Calculated properties

[PBEsol] HfVO₄ (hafnium vanadium oxide) [Cmmm]: largest spin moment on one atom = 1.017 μB
[r2SCAN] AlSb [F-43m], (110) surface, 6.5 Å film (remark: doubtful: it includes the strain energy of another functional's geometry): surface energy = 0.7 J/m²
[LDA] GaInP₂ (gallium indium phosphide) [C2/m], arsenic-for-phosphorus substitution, 1/18 substitution (remark: doubtful: it includes the strain energy of another functional's geometry): substitution energy = 0.0 eV
[PBE] Nb-Mo compound NbMo [Cmmm], (010)-oriented surface, 13.6 Å thick: work function = 4.2 eV
[PBEsol] MgHgZnTe₃ (magnesium mercury zinc telluride) [P3m1]: lattice constant a = 4.486 Å, lattice constant c = 10.97 Å, density = 5.844 g/cm³, mean distance to the nearest neighbour = 2.709 Å, shortest distance between two atoms = 2.626 Å
[PBEsol] Hg₂S₄SeZn₃ [R3m]: lowest optical phonon at the zone centre (negative if imaginary) = 22.59 cm⁻¹
[PBEsol] IrCoSi₂ (iridium cobalt silicide) [P2₁], (100)-oriented surface, 9.1 Å thick: mean distance to the nearest neighbour = 2.309 Å, distance between the film's outermost nuclei = 8.099 Å, shortest distance between two atoms = 2.258 Å
[AM05+U] anti-CdI2-type dititanium oxide(10-11) surface, 11.4 Å thick: work function = 3.3 eV
[PBE] Si5GeC4 [Cm]: density = 3.397 g/cm³, mean distance to the nearest neighbour = 1.884 Å, lattice constant a = 17.54 Å, lattice constant b = 3.162 Å, lattice constant c = 4.767 Å, β of the conventional cell = 105.1 °
[MACE-MPA-0 (machine-learned potential)] orthorhombic platinum silicide(100) surface, 13.9 Å thick: surface energy = 1.5 J/m²
[LDA] boron nitride (BN) [P-6m2], isolated sheet, 4-layer-thick film (remark: doubtful): electron affinity = 1.9 eV [lab value: BN (cubic, F-43m): electron affinity = -0.3 eV]
[PBEsol] TiVO₄ (titanium vanadium oxide) [Cmmm], (010)-oriented surface, 6.5 Å thick: surface energy = 0.3 J/m²